First-principles data

According to LAK on r²SCAN geometries, an O atom (bonded to 2 Ga and 1 Zn at 1.80 to 1.92 Å) in amorphous Ga-Zn oxide (Ga:Zn = 5:1) (defect-free, quenched sample 3) (remark: such values missed their lab check; a learned potential made the glass) has a NQCC C_Q for ¹⁷O of 4.96 MHz. According to r²SCAN with a full core hole, a random O atom in a-InZnO (In:Zn = 1:3) (undefected) (remark: such values missed their lab check; a learned potential made the glass) has a mean O K-edge absorption threshold energy over the 22 sites coordinated to 1 In and 3 Zn (defined at 0.25 Mb, 1 eV broadening, energy axis calibrated on the measured ZnO peak) of 531.92 eV, a ⟨E_onset⟩ of the O K edge (mean of 9 sites coordinated to 4 Zn, σ_abs = 0.25 Mb, broadening 1 eV, aligned to exp. ZnO peak) of 532.20 eV, a centre of gravity of the oxygen K-edge absorption spectrum over 528–548 eV, with 1 eV broadening and calibration to the measured peak of ZnO, averaged across 56 sites of 538.48 eV, an O K-edge absorption centroid (528–548 eV, 1 eV broadening, calibrated to the measured ZnO peak, minimum over 56 sites) of 537.93 eV, a normalized first moment of the O K-edge XAS over 528–548 eV (1 eV broadening, energy axis aligned to the experimental ZnO peak, highest of 56 sites) of 539.09 eV and an O K-edge centroid scatter (1σ, 56 sites) of 0.23 eV.